According to r2SCAN meta-GGA, La2CoRu2 [Immm, no. 71] has a mean Bader charge (La) of 1.24 e, a mean Bader charge (Co) of -0.20 e and a mean Bader charge (Ru) of -1.14 e.

According to r2SCAN meta-GGA, MgNb2Ir3Sb3 [Cc] has an elastic constant (C44) of 68.2 GPa, an elastic constant (C55) of 69.8 GPa, an elastic constant (C66) of 74.9 GPa, an elastic constant (C15) of 5.8 GPa, an elastic constant (C25) of -6.8 GPa and an elastic constant (C35) of -0.9 GPa.

According to r2SCAN meta-GGA, Ca2CoGa6 [P-3m1] has an electrons per atom (filled shells, Co 3d) of 7.9, a band centre from the Fermi level (filled shells, Co 3d) of -1.68 eV, an electrons per atom (filled shells, Ga 4s) of 1.2, a band centre from the Fermi level (filled shells, Ga 4s) of -6.17 eV, an electrons per atom (filled shells, Ga 4p) of 2.3 and a band centre from the Fermi level (filled shells, Ga 4p) of -3.23 eV.

According to r2SCAN meta-GGA, HfGa3 [I4/mmm] has an absorption of a small sphere in water (400 to 700 nm) of 8.1 μm²/μm³ and an absorption of a small sphere in water (700 to 1350 nm) of 3.9 μm²/μm³.